| compound | case | functional | remark | result |
|---|---|---|---|---|
| otherwise clean Si₀.₅Ge₀.₅(001)-2×1 with its in-plane lattice constant fixed to that of Si (strain −2.0%) | reaction SnH2* → SnH* + H* (decomposition of an adsorbed fragment; the group's H moves to a surface Si atom that is two bonds from its site) bridging the two atoms of one dimer (Si and Si), surface supercell of 2.36 nm² | transition-state theory on HSE06-D3(BJ)//r2SCAN+rVV10 | r2SCAN+rVV10 missed its lab check on barriers; may be too high, as neighbouring dimers tilt alike at a saddle; may include a dimer's change of tilt; one random arrangement of the alloy | log k (base 10, s⁻¹), 400 °C 9.0; log k (base 10, s⁻¹), 600 °C 9.9; log k (base 10, s⁻¹), 800 °C 10.4; log k (base 10, s⁻¹), 1000 °C 10.8 |
| otherwise H-covered Ge(001)-2×1 | reaction PH2* + H* → PH* + H2(g) (elimination from an adsorbed fragment; the group's H leaves with the other site's H) at neighbouring atoms of two dimers in one row (Ge-PH2 and Ge-H), 2.56 nm² cell | transition-state theory on HSE06-D3(BJ)//r2SCAN+rVV10 | not checked against measurements; a spin crossing wasn't calculated | log k (base 10, s⁻¹), 300 °C -3.5; log k (base 10, s⁻¹), 400 °C -0.7; log k (base 10, s⁻¹), 500 °C 1.3 |
| β-Si₃N₄(0001) surface with 6.0 NH₂/nm² and 6.0 NH/nm² | reaction N-H* + Ge(OEt)4 → N-Ge(OEt)3* + EtOH (first ligand exchange), simulation cell of area 1.50 nm² | transition-state theory on rev-vdW-DF2//r2SCAN+rVV10 | r2SCAN+rVV10 missed its lab check on barriers | log10 of the first-order rate constant in s⁻¹ for barrier crossing from the adsorbed state at 100 °C 7.6; log10 of the first-order rate constant in s⁻¹ for barrier crossing from the adsorbed state at 200 °C 8.7; log10 of the first-order rate constant in s⁻¹ for barrier crossing from the adsorbed state at 300 °C 9.5; log10 of the first-order rate constant in s⁻¹ for barrier crossing from the adsorbed state at 400 °C 10.0 |
| clean (110) surface of GaP | reaction Be (adatom) + Ga (top layer) → Be (top layer) + Ga (adatom) (an adatom's exchange into the top layer), surface supercell of 1.25 nm² | transition-state theory on rev-vdW-DF2//r2SCAN+rVV10 | not checked against measurements | log k (base 10, s⁻¹), 400 °C 10.0; log k (base 10, s⁻¹), 550 °C 10.5; log k (base 10, s⁻¹), 700 °C 10.9 |
| α-SiO₂ (cristobalite) (101) functionalized with 4.9 NH₂ groups per nm² | etch step (*O)3SiF + HF(g) + H2O(g) → (*O)2SiF2 + *OH + H2O(g) (HF breaking the Si-O back bond, with H2O as the proton's relay), in-plane cell area of 1.63 nm² | transition-state theory on r2SCAN+rVV10 | this method missed its lab check on barriers; a proton is already shared or passed in the adsorbed state; other bonds change too; the surface is metastable, as it has a lower form | base-10 logarithm of the first-order rate constant in s⁻¹ for reaction of the adsorbed reactant at 25 °C -10.2; base-10 logarithm of the first-order rate constant in s⁻¹ for reaction of the adsorbed reactant at 250 °C -0.5; base-10 logarithm of the first-order rate constant in s⁻¹ for reaction of the adsorbed reactant at 600 °C 4.6 |
| δ-ZnCl2(100) | ligand transfer Cl* + Zn(C2H5)2 → C2H5* + ZnCl(C2H5), which hands C2H5 to a top Zn atom (originally bonded to 4 Cl), 1.82 nm² cell | transition-state theory on ωB97M-V//r2SCAN+rVV10 | r2SCAN+rVV10 missed its lab check on barriers; a lower path may exist; the products lie above the transition state; the saddle may be that of another motion | log10 of the first-order rate constant in s⁻¹ for reaction of the adsorbed reactant at 150 °C 2.2; log10 of the first-order rate constant in s⁻¹ for reaction of the adsorbed reactant at 250 °C 4.1; log10 of the first-order rate constant in s⁻¹ for reaction of the adsorbed reactant at 350 °C 5.4 |
| Si(100)-(2×1) passivated with one Cl per dimer atom (two per dimer) | etch step (*O)2(*SiCl)SiCl + Cl(g) → (*O)2SiCl2 + *SiCl• (Cl• breaking the Si-Si dimer bond; O inserted in two of its back bonds), cell area 1.18 nm² | transition-state theory on HSE06-D3(BJ)//r2SCAN+rVV10 with a CCSD(T) cluster correction | this method missed its lab check on barriers; a lower path may exist; its electronic state is in doubt; semilocal DFT tends to lower or remove radicals' barriers | log10 of the first-order rate constant in s⁻¹ for reaction of the adsorbed reactant at 25 °C -0.5; log10 of the first-order rate constant in s⁻¹ for reaction of the adsorbed reactant at 250 °C 5.1 |
| hydroxylated m-HfO₂ ((-111)) with surface densities of 2.3 terminal OH, 2.3 bridging OH and 2.3 H₂O per nm² | reaction O-H* + AlMe3 → O-AlMe2* + CH4 (first ligand exchange), surface supercell of 1.31 nm² | transition-state theory on HSE06-D3(BJ)//r2SCAN+rVV10 | r2SCAN+rVV10 missed its lab check on barriers; other bonds change too | log₁₀ of the first-order rate constant for reaction from the adsorbed state, in s⁻¹, at 100 °C 7.5; log₁₀ of the first-order rate constant for reaction from the adsorbed state, in s⁻¹, at 200 °C 8.8; log₁₀ of the first-order rate constant for reaction from the adsorbed state, in s⁻¹, at 300 °C 9.6; log₁₀ of the first-order rate constant for reaction from the adsorbed state, in s⁻¹, at 400 °C 10.2 |